formula & space group & functional & remark & energy of mixing from AlIn3N3As and GaIn3N3As in the Pm structure [meV/atom] \\
\hline
AlGaIn6N6As2 & No. 8 & LDA & doubtful: it includes the strain energy of another functional's geometry & -0.305 \\